Simulation summary

formula & space group & system & functional & remark & result \\
\hline
low-density amorphous InGaZnO$_4$ (4.75 g/cm³) & - & In atom (neighbours O at 2.05, 2.09, 2.10 and 2.16 Å; H at 2.25 Å; nearest metal Ga at 3.23 Å; 2.25 Å from the defect) at an O vacancy holding one H (charge 0; as H on metal; the missing O was bonded to 2 In and 1 Ga; nearest metals Ga at 1.6 Å, In at 2.3 Å, In at 3.2 Å, Ga at 3.3 Å and In at 3.6 Å) & LAK on r2SCAN geometries & not checked against measurements; a learned potential made the glass; the isotropic part lacks core polarization; this form is never the stable one in HSE06 & ¹¹⁵In Fermi contact hyperfine coupling 267 MHz; smallest-magnitude eigenvalue of the In-115 hyperfine matrix 260 MHz; ¹¹⁵In A-tensor principal value (middle by absolute value) 260 MHz; principal value of A(¹¹⁵In) with the largest magnitude 280 MHz \\
amorphous TiO2 with 4.1 OH per nm² & - & reaction Ru(tmm)(CO)3 → Ru(tmm)(CO)2* + CO (Ru(tmm)(CO)3 = tricarbonyl(trimethylenemethane)ruthenium) at a full inhibitor layer of aniline (bound by aniline + OH* → C6H6N* + H2O; 2.7 per nm²), less one molecule per cell,, 1.46 nm² cell, gas at 10 Pa & transition-state theory on HSE06-D3(BJ)//r2SCAN+rVV10 & not checked against measurements; an unconfirmed saddle; one patch of a glass that a learned potential made; with estimated vibrations & log10 k$_{fwd}$ (k$_{fwd}$ in s⁻¹, adsorbed reactant) at 250 °C -2.3 \\
gas-phase dissociative ionization e⁻ + ZnMe(NCO) → ZnMe + NCO⁺ + 2 e⁻ & - & - & CCSD(T)//ωB97X-D3(BJ) & not checked against measurements & 0 K thermochemical threshold energy 16.45 eV \\
low quartz (silicon(IV) oxide) & - & carbon interstitial defect (C$_{i}$), net spin 1 μB at charge +1 and 0 μB at charge 0 & DFT (r2SCAN) & one charge is never the lowest (negative U); the same atoms are lower as another defect; such energies were too low in their lab check & vertical PL energy, conduction band electron captured by the defect at q = +1 3.56 eV; vertical defect-to-conduction-band transition energy, initial charge 0 5.91 eV; E$_{em}$^vert (h⁺ capture, initial q = 0) 0.70 eV; vertical excitation energy from the VBM to the defect level, initial charge state +1 3.05 eV \\
Nb & Im-3m & Co migration by the interstitial mechanism & PBEsol on r2SCAN geometries & the same calculation in r2SCAN missed its lab check & E$_{saddle}$,max − E$_{sub}$ 2.20 eV \\
4H-carborundum & - & iridium interstitial defect (Ir$_{i}$), net spin 1 μB at charge +2 and 0 μB at charge +1, in a metastable form at charge +1 & DD-r2SCAN & one charge is never the lowest (negative U) & ΔQ in the one-dimensional configuration coordinate diagram (+2/+1) 3.36 amu^½ Å; maximum atomic displacement between charge states +2 and +1 0.20 Å \\
gas-phase dissociative ionization e⁻ + Ti(NMe2)2(OH)2 → Ti(NMe2)(OH)2⁺ + NMe2 + 2 e⁻ & - & - & PBE0-D3(BJ)//ωB97X-D3(BJ) & not checked against measurements & 0 K thermochemical threshold energy 9.49 eV \\
oxygen vacancy (V_O) in amorphous gallium zinc oxide with Ga:Zn = 1:1 & - & 162-atom sample no. 2 & hybrid DFT (HSE06) & a learned potential made the glass; not checked against measurements; the RPA puts such levels lower in energy & trap depth below E$_C$ of the (+2/0) level, with the energetically preferred site taken for each charge -0.16 eV \\
gaseous MnOBr2⁺ & - & quintet, rearranged, cation of: dibromooxomanganese & ωB97X-D3(BJ) & - & harmonic vibrational frequency of mode 1 of 6 (ascending order) 52 cm⁻¹; harmonic vibrational frequency of mode 2 of 6 (ascending order) 62 cm⁻¹; harmonic vibrational frequency of mode 3 of 6 (ascending order) 168 cm⁻¹; harmonic vibrational frequency of mode 4 of 6 (ascending order) 395 cm⁻¹; harmonic vibrational frequency of mode 5 of 6 (ascending order) 576 cm⁻¹; harmonic vibrational frequency of mode 6 of 6 (ascending order) 699 cm⁻¹ \\
gas-phase reaction MoF6 + SiH3NHSiH3 → Mo(N(SiH3)2)F5 + HF & - & second reactant: a molecular model of an imide bridge; surface modeled: silicon nitride & ωB97M-V//ωB97X-D3(BJ) & not checked against measurements & enthalpy change from reactants to products at 298 K 25.5 kJ mol⁻¹; Δ$_r$G(100 °C, 1 bar) 31.2 kJ mol⁻¹; Δ$_r$G(200 °C, 1 bar) 32.6 kJ mol⁻¹; Δ$_r$G(300 °C, 1 bar) 33.9 kJ mol⁻¹; Δ$_r$G(400 °C, 1 bar) 35.1 kJ mol⁻¹ \\
La$_2$Te$_5$ & No. 63 & r2SCAN structure, axes a < c < b & HSE06 + Boltzmann transport with a constant mean free path & the same calculation in r2SCAN missed its lab check; without dispersion, so weakly bound layers or chains may lie too far apart; the mean Hall coefficient's sign depends on the scattering that is assumed; may not be converged; so anisotropic that a polycrystal's value can lie far from the mean; numerically unsure, as it hardly conducts in one direction & initial slope dρ_H/dB of the ordinary Hall resistivity for B ∥ a at 295 K (negative if electron-like) -10.7 ×10⁻¹⁰ m³/C; initial slope dρ_H/dB of the ordinary Hall resistivity for B ∥ b at 295 K (negative if electron-like) 0.090 ×10⁻¹⁰ m³/C; R$_H$ (ordinary, B → 0, B ∥ c, T = 295 K, negative if electron-like) 26.3 ×10⁻¹⁰ m³/C; orientation-averaged normal Hall coefficient at 295 K (low field, negative for n-type conduction) 5.23 ×10⁻¹⁰ m³/C \\
the reaction CCHCO* → CHC* + CO* on Ru(10-15) & - & - & harmonic transition-state theory on rev-vdW-DF2 & this method missed its lab check on barriers & log10 k$_{fwd}$ (s⁻¹) at 200 °C 11.9; log10 k$_{fwd}$ (s⁻¹) at 300 °C 12.2; log10 k$_{fwd}$ (s⁻¹) at 400 °C 12.5; log₁₀(k_−1/s⁻¹), reverse step, per site with θ = 1 for each reacting adsorbate, T = 300 °C 1.6 \\
the gas-phase ion-pair formation e⁻ + HfF3(OH) → HfF2(OH)⁺ + F⁻ + e⁻ & - & - & r2SCAN-D4//ωB97X-D3(BJ) & not checked against measurements & 0 K thermochemical threshold energy 11.08 eV \\
hydrolysis of the Si–O bond of Si(CH$_3$)$_2$F-OSiH$_3$ (a low-k organosilicate cluster model) in aqueous solution & - & 3 further explicit waters, in pure water, associative path & ωB97M-V/SMD//B3LYP-D4 & this method missed its lab check; in ωB97M-V/SMD it lies below a neighboring minimum, so is no barrier from that side & Gibbs free energy ΔG at 25 °C of the second transition state, in which the Si–O bond breaks and H is transferred, referenced to infinitely separated reactants 89.4 kJ mol⁻¹ \\
zirconium(III) nitride & No. 225 & vacancy-mediated migration of manganese, on N's site, paired with a vacancy of N, rich limits set by the pure elements or spontaneous vacancies, ignoring other compounds & PBEsol on r2SCAN geometries & the same calculation in r2SCAN missed its lab check; diffusion in real samples may be far faster & Zr-rich activation energy for diffusion via equilibrium vacancies 2.37 eV; N-rich activation energy for diffusion via equilibrium vacancies 5.34 eV \\
tetragonal PbTiO3 & P4mm & interstitial As & DD-RSH-CAM & a lower state may be missing; an unsure finite-size correction; this method missed its lab check & (+5/+3) thermodynamic transition level above the valence band edge 1.16 eV; (+5/+3) thermodynamic transition level below the conduction band edge 2.72 eV \\
Ge–Si oxidation by HO$_2$⁻(aq) in SiGe modeled as the Ge(SiH$_3$)$_2$(OH)-SiH$_3$ cluster & - & 3 further explicit waters, etchant at 1 mol/L, multistep oxidation & LC-ωPBE-D3(BJ)/SMD//B3LYP-D4 & this method missed its lab check & G(reactant complex) − G(separated reactants) at 25 °C 8.3 kJ mol⁻¹; Gibbs free energy change at 25 °C from the separated reactants to transition state 1 (Si-O bond-forming step) 27.6 kJ mol⁻¹; free energy at 25 °C of the 1st intermediate, before bond scission, taking the separated reactants as zero 10.9 kJ mol⁻¹; Gibbs energy at 25 °C of the second transition state, where the germanium–silicon bond breaks, referenced to infinitely separated reactants 49.5 kJ mol⁻¹; free-energy change at 25 °C from the separated reactants to the second intermediate (in which the bond is broken and the site left vacant) 19.6 kJ mol⁻¹; Gibbs energy of the third transition state relative to the separated reactants (Ge-O forms and O-O breaks, 25 °C) 76.8 kJ/mol \\
Ba-doped m-ZrO$_2$ (P21/c), 3.12 cat% Ba, with 1.56% compensating O vacancies & - & clamped to the polar phase's (001) plane at -3% biaxial strain, in its own lowest orientation, one quasi-random Zr31BaO63 cell & r2SCAN+rVV10 & - & ⟨Z*⟩ of Ba 2.93 e; ⟨Z*⟩ of Zr 5.31 e; ⟨Z*⟩ of O -2.66 e \\
hydroxylated α-Al$_2$O$_3$(0001) surface (15.3 bridging OH nm⁻²) & - & reaction O-H* + Hf(MeCp)2Me(OMe) → O-Hf(MeCp)2(OMe)* + CH4 (first ligand exchange), 1.37 nm² cell & r2SCAN+rVV10 & - & length of the newly formed Hf-O bond in the product 1.94 Å \\
cubic boron arsenide & F-43m & Zn on the B site, q = -1 & DFT (r2SCAN) & - & distance between Zn and its 4 nearest As neighbours 2.27 Å; Zn–As bond-stretching stiffness for each of the 4 As atoms closest to Zn 10.4 eV/Å² \\
Co single atom + V_S(top) + V_S(bottom), nearest pair, in free-standing 1T-SnS$_2$ monolayer & - & - & rev-vdW-DF2 on r2SCAN+rVV10 geometries & the same calculation in r2SCAN+rVV10 missed its lab check & binding strength at the deepest site, measured from the isolated atom (positive if bound) 4.78 eV; energy of the transition state for crossing the sheet, with the free atom as zero -2.99 eV; energy change from an adatom on the pristine sheet to the most stable site -0.30 eV; transition-state energy for passing through the sheet, relative to an adatom on the pristine sheet 1.49 eV \\
Cl on S's site in free-standing monolayer SnS (puckered) & - & - & dielectric-dependent range-separated hybrid r2SCAN & - & most stable charge state for E$_F$ at midgap 1 e; highest thermodynamically stable charge state 1 e; lower end of the range of stable charges -1 e \\
the gas-phase ion-pair formation e⁻ + Ga(allyl)Me2 → GaMe2⁺ + allyl⁻ + e⁻ & - & - & B2GP-PLYP-D3(BJ)//ωB97X-D3(BJ) & not checked against measurements & 0 K thermochemical threshold energy 8.00 eV \\
In-Zn-O in the amorphous phase (In:Zn at. ratio 1:2) & - & O atom (bonded to 2 In and 2 Zn; 3.37 Å from the defect) at an O vacancy holding two H (charge +2; as one H on metal and a hydroxyl; the missing O was bonded to 2 In and 2 Zn; nearest metals Zn at 2.0 Å, In at 2.1 Å, In at 2.6 Å, Zn at 3.0 Å and Zn at 3.0 Å) & HSE06 on r2SCAN geometries & such values missed their lab check; a learned potential made the glass & electric quadrupole coupling constant C_Q of the O-17 nucleus 2.64 MHz \\